- LiZn₂AlTe₄ (I4̄): r2SCAN+rVV10 calculated band gap E_g 2.07 eV
- PdI2Br (C2/m): DFT-HSE06 calculated band gap E_g 0.34 eV
- Ba3Hf2O7 (I4/mmm): DD-RSH-CAM with spin-orbit coupling calculated band gap E_g 6.43 eV
- K₂SnGeF₆ (Pm): evGW0 calculated band gap E_g 6.87 eV
- Sr₂Fe₂N₃ (C2/c): DFT-PBE calculated band gap E_g 0.00 eV
- CsNaH₂ (P6₃/mmc): DFT-HSE06 calculated band gap E_g 3.49 eV
- NaBiCd₂F₈ (I4/mmm): DFT-HSE06 calculated band gap E_g 5.62 eV
- RbSb2 (C2/m): DFT-HSE06 calculated band gap E_g 0.76 eV
- AtIBr (P1̄): DFT-HSE06 calculated band gap E_g 1.82 eV
- OsRhAl₂ (I4/mmm): DFT-r2SCAN calculated band gap E_g 0.00 eV
- K3La5As6 (R3): DFT-HSE06 calculated band gap E_g 1.00 eV
- Cs₂LuRe(CN)₆ (Fm3̄m): DFT-r2SCAN calculated band gap E_g 2.71 eV
- CaH(NH₂) (P2₁/c): GW (G0W0 from r2SCAN) calculated band gap E_g 6.39 eV
- Ba4In2Ti2O11 (Fmm2): DFT-HSE06 calculated band gap E_g 3.61 eV
- NaLiBa2F6 (Fm-3m): DFT-HSE06 calculated band gap E_g 8.51 eV
- Ca₃Pt₂Sn₃ (P6̄2m): DFT-r2SCAN calculated band gap E_g 0.00 eV